Calculated properties

crystal; symmetry; system; theory; remark; result
Mg4SnSiO8; P3m1, #156; -2% axial strain in the [1-100] direction; DFT (r2SCAN); -; mean electron effective mass 0.45 m_e
V2Pt3; Immm, #71; biaxial ε∥ = +3%, (100) plane; MEAM (force field); -; volume 14.7 Å³/atom
MoMnOsZn; F-43m, #216; -; rVV10; -; "density of states within about 0.2 eV of the Fermi level 0.738 states/eV per atom; mean Fermi velocity 2.635 10⁵ m/s; spin polarisation near the Fermi level -69.15 %; largest spin moment on one atom 0.945 μB"
MgInSnPb; P4mm, #99; -; hybrid DFT (HSE06); doubtful; mean Fermi velocity 12.82 10⁵ m/s
Re3S4Se2; P3m1; -; r²SCAN+D3(BJ); -; "lattice constant a 3.291 Å; lattice constant c 18.76 Å; density 7.972 g/cm³; mean distance to the nearest neighbour 2.428 Å"
TiMo4In; F-43m, #216; -; DFT (r2SCAN); -; volume 17.2 Å³/atom
BaNiF6; R-3m, #166; -; DFT (r2SCAN); doubtful; mean electron effective mass 2.19 m_e
NaMgSb; P4/nmm, #129; +2% strain along [110], no Poisson relaxation; PET-OMAD-S+D3(BJ) (machine-learned potential); -; "energy relative to the unstrained cell 1.620 meV/atom; uniaxial stress, positive in tension 1.001 GPa"
Mo3WO12; Cm, #8; biaxial ε∥ = +2%, (001) plane; GW (G0W0 from HSE06); -; calculated band gap 3.90 eV
CuNb2Sb3; P-4m2, #115; -; DFT (r2SCAN); -; "density of states within about 0.2 eV of the Fermi level 0.543 states/eV per atom; shear modulus (Hill average) 80.07 GPa; Young's modulus (Hill average) 198.8 GPa; elastic constant C11 201.8 GPa; elastic constant C12 96.75 GPa; elastic constant C13 80.02 GPa"
Ga4AsBi3; P-43m; -; PET-MAD-S 1.6 (machine-learned potential); -; bulk modulus 47 GPa
GeP2O6F2; P-3, #147; lattice fixed to that of TiP2O6F2; rev-vdW-DF2; doubtful; hole mass (harmonic mean over directions) 3.059 m_e
Ca3Sc2O6; I4/mmm, #139; -; MACE-MPA-0 (machine-learned potential); -; volume 14.1 Å³/atom
Mo2Ir3Co3; Pm; -; BEEF-vdW; -; net magnetic moment 0.25 μB/atom
PdPt2AsTe; P21/m, #11; -; DFT (LDA); doubtful: it includes the strain energy of another functional's geometry; formation energy -0.11 eV/atom
Mg6SnSiNF; F-43m; -1.6% uniaxial strain along [111]; optB88-vdW; -; "energy relative to the unstrained cell 1.811 meV/atom; uniaxial stress, positive in tension -1.625 GPa"
Fe13Ge3; Pm-3m, #221; +3% axial strain in the [111] direction; DFT (r2SCAN); -; net magnetic moment 1.97 μB/atom
TiNb4Mo; F-43m, #216; -; DFT (LDA); -; density of states within about 0.2 eV of the Fermi level 1.121 states/eV per atom
Mg3ZnSeS2Te; Fmm2, #42; -; hybrid DFT (HSE06); -; "density 3.380 g/cm³; mean distance to the nearest neighbour 2.485 Å; lattice constant a 8.280 Å; lattice constant b 8.359 Å; lattice constant c 23.23 Å"
Sn5C3Ge2; P3m1, #156; shear strain of +3.38% between the [1-100] and [11-20] directions; DFT (r2SCAN); doubtful; density of states within about 0.2 eV of the Fermi level 0.161 states/eV per atom
Al2SbBi; R-3m, #166; -; rSCAN; doubtful: it includes the strain energy of another functional's geometry; formation energy 0.12 eV/atom
CoPt5Zn4; P4/mmm, #123; biaxial ε∥ = +1%, (001) plane; DFT-PBEsol; -; "density of states within about 0.2 eV of the Fermi level 0.453 states/eV per atom; spin polarisation near the Fermi level -45.40 %; largest spin moment on one atom 2.000 μB; energy relative to the unstrained cell 1.958 meV/atom; mean in-plane stress, positive in tension 2.182 GPa"
Sr3MnN3; P63/m, #176; +1% biaxial strain parallel to (0001), zero out-of-plane strain; DFT-PBEsol; -; "density of states within about 0.4 eV of the Fermi level 0.463 states/eV per atom; largest spin moment on one atom 0.991 μB; energy relative to the unstrained cell 1.315 meV/atom; mean in-plane stress, positive in tension 1.123 GPa"
C12H10I2CdN2O4; P-1, #2; -; rVV10; without LO-TO splitting; highest zone-center phonon frequency 3124 cm-1
IrCo; Pm-3m, #221; lattice fixed to that of IrAl; r²SCAN+SOC; -; net magnetic moment 1.65 μB/atom
NbWSe4; Pm; -; rVV10; -; "density of states within about 0.2 eV of the Fermi level 0.527 states/eV per atom; shear modulus (Hill average) 28.82 GPa; Young's modulus (Hill average) 72.33 GPa; Poisson's ratio (Hill average) 0.255"
Ba2Sr4TiO8; I4/mmm, #139; -; LAK; -; "onset of strong absorption (10 per μm) 3.691 eV; reflectance at 589 nm 11.82 %; refractive index at 589 nm 2.048; extinction coefficient at 589 nm 0.000; refractive index at 193 nm 1.898; extinction coefficient at 193 nm 0.580"
CrGa; Pm-3m; +0.8% uniaxial strain along [111]; DFT (r2SCAN); -; net magnetic moment 0.00 μB/atom
AgCuSnTe3; P21/m, #11; -0.8% axial strain in the [100] direction; DFT (r2SCAN); -; volume 26.4 Å³/atom
Zr2PtS6; P-3m1, #164; -; DFT (LDA); -; hole mass (harmonic mean over directions) 1.058 m_e
NaBaTiBiO6; F-43m, #216; +1% biaxial strain parallel to (001), zero out-of-plane strain; DD-RSH-CAM; -; calculated smallest direct gap 2.951 eV
Y3LuC3; Cc; -; TASK; -; calculated smallest direct gap 1.121 eV